## sulvanite-type Cu3VSe4, T = 300 K
r2SCAN meta-GGA results
phonon frequency below which 50% of the heat is carried for a grain size of 100 nm: 48 cm^-1
phonon frequency below which 90% of the heat is carried for a grain size of 100 nm: 82 cm^-1

## normal spinel MgIn2S4, T = 600 K
r2SCAN meta-GGA results
phonon frequency below which 50% of the heat is carried for a grain size of 100 nm: 50 cm^-1
phonon frequency below which 90% of the heat is carried for a grain size of 100 nm: 157 cm^-1

## O6 Sn1 Sr1 Te1 (space group P312), T = 600 K
r2SCAN meta-GGA results
phonon frequency below which 50% of the heat is carried for a grain size of 100 nm: 77 cm^-1
phonon frequency below which 90% of the heat is carried for a grain size of 100 nm: 214 cm^-1

## Cu8 O7 (space group Cm), T = 600 K
r2SCAN meta-GGA results
phonon frequency below which 50% of the heat is carried for a grain size of 100 nm: 58 cm^-1
phonon frequency below which 90% of the heat is carried for a grain size of 100 nm: 169 cm^-1

## B4 W1 Y1 (space group Pbam), T = 300 K
r2SCAN meta-GGA results
phonon frequency below which 50% of the heat is carried for a grain size of 100 nm: 119 cm^-1
phonon frequency below which 90% of the heat is carried for a grain size of 100 nm: 215 cm^-1

## EuIr2P2 (space group P3221), at 300 K
r2SCAN meta-GGA results
phonon frequency below which 50% of the heat is carried for a grain size of 100 nm: 58 cm^-1
phonon frequency below which 90% of the heat is carried for a grain size of 100 nm: 116 cm^-1

## Cr1 F2 Mg1 O8 P2 V1 (space group P-1), T = 300 K
r2SCAN+U results
phonon frequency below which 50% of the heat is carried for a grain size of 100 nm: 117 cm^-1
phonon frequency below which 90% of the heat is carried for a grain size of 100 nm: 287 cm^-1

## Li2 O7 W2 (space group P-1), T = 300 K
r2SCAN meta-GGA results
phonon frequency below which 50% of the heat is carried for a grain size of 100 nm: 48 cm^-1
phonon frequency below which 90% of the heat is carried for a grain size of 100 nm: 211 cm^-1

## spinel HgAl2S4, T = 300 K
r2SCAN meta-GGA results
phonon frequency below which 50% of the heat is carried for a grain size of 100 nm: 133 cm^-1
phonon frequency below which 90% of the heat is carried for a grain size of 100 nm: 242 cm^-1

## Y3O3S (space group R-3), at 300 K
r2SCAN meta-GGA results
phonon frequency below which 50% of the heat is carried for a grain size of 100 nm: 93 cm^-1
phonon frequency below which 90% of the heat is carried for a grain size of 100 nm: 190 cm^-1

## Cu2 Mg1 S8 Sn3 (space group R-3m), T = 300 K
r2SCAN meta-GGA results
phonon frequency below which 50% of the heat is carried for a grain size of 100 nm: 71 cm^-1
phonon frequency below which 90% of the heat is carried for a grain size of 100 nm: 238 cm^-1

## BiFe2ScO6 (space group R3), at 300 K
r2SCAN+U results
phonon frequency below which 50% of the heat is carried for a grain size of 100 nm: 59 cm^-1
phonon frequency below which 90% of the heat is carried for a grain size of 100 nm: 254 cm^-1

## Ga1 Hf1 Ir1 Ru1 (space group F-43m), T = 300 K
r2SCAN meta-GGA results
phonon frequency below which 50% of the heat is carried for a grain size of 100 nm: 102 cm^-1
phonon frequency below which 90% of the heat is carried for a grain size of 100 nm: 175 cm^-1

## Bi2 Cl1 O4 Tm1 (space group P4/mmm), T = 300 K
r2SCAN meta-GGA results
phonon frequency below which 50% of the heat is carried for a grain size of 100 nm: 75 cm^-1
phonon frequency below which 90% of the heat is carried for a grain size of 100 nm: 335 cm^-1

## Au1 K1 S1 (space group Cmcm), T = 300 K
r2SCAN+rVV10 results
phonon frequency below which 50% of the heat is carried for a grain size of 100 nm: 37 cm^-1
phonon frequency below which 90% of the heat is carried for a grain size of 100 nm: 109 cm^-1

## In1 O6 Pd1 Ta1 (space group P4_2nm), T = 600 K
r2SCAN meta-GGA results
phonon frequency below which 50% of the heat is carried for a grain size of 100 nm: 84 cm^-1
phonon frequency below which 90% of the heat is carried for a grain size of 100 nm: 208 cm^-1

## ZnNiPtO4 (space group Imma), at 300 K
r2SCAN+U results
phonon frequency below which 50% of the heat is carried for a grain size of 100 nm: 89 cm^-1
phonon frequency below which 90% of the heat is carried for a grain size of 100 nm: 213 cm^-1

## Gd5 O12 Y3 (space group I2_12_12_1), T = 600 K
r2SCAN meta-GGA results
phonon frequency below which 50% of the heat is carried for a grain size of 100 nm: 60 cm^-1
phonon frequency below which 90% of the heat is carried for a grain size of 100 nm: 120 cm^-1

## β-NiUO4, T = 600 K
r2SCAN+U results
phonon frequency below which 50% of the heat is carried for a grain size of 100 nm: 84 cm^-1
phonon frequency below which 90% of the heat is carried for a grain size of 100 nm: 431 cm^-1

## CaY2Ge4O12 (space group Cmme), at 600 K
r2SCAN meta-GGA results
phonon frequency below which 50% of the heat is carried for a grain size of 100 nm: 66 cm^-1
phonon frequency below which 90% of the heat is carried for a grain size of 100 nm: 331 cm^-1

## Cr4 In1 Ni1 S8 (space group F-43m), T = 600 K
r2SCAN meta-GGA results
phonon frequency below which 50% of the heat is carried for a grain size of 100 nm: 69 cm^-1
phonon frequency below which 90% of the heat is carried for a grain size of 100 nm: 183 cm^-1

## Cs1 I1 O3 (space group R3m), T = 300 K
r2SCAN meta-GGA results
phonon frequency below which 50% of the heat is carried for a grain size of 100 nm: 45 cm^-1
phonon frequency below which 90% of the heat is carried for a grain size of 100 nm: 154 cm^-1

## Cu1 In1 S2 (space group Pna2_1), T = 300 K
r2SCAN meta-GGA results
phonon frequency below which 50% of the heat is carried for a grain size of 100 nm: 49 cm^-1
phonon frequency below which 90% of the heat is carried for a grain size of 100 nm: 97 cm^-1

## La1 O2 (space group P-1), T = 300 K
r2SCAN meta-GGA results
phonon frequency below which 50% of the heat is carried for a grain size of 100 nm: 69 cm^-1
phonon frequency below which 90% of the heat is carried for a grain size of 100 nm: 202 cm^-1